A sheet of ordered BiSbSe0.5S0.5Te2 was studied in LDA (remark: doubtful: it includes the strain energy of another functional's geometry), where its energy of mixing from BiSbSeTe2 and BiSbSTe2 as such sheets equals 1.064 meV/atom.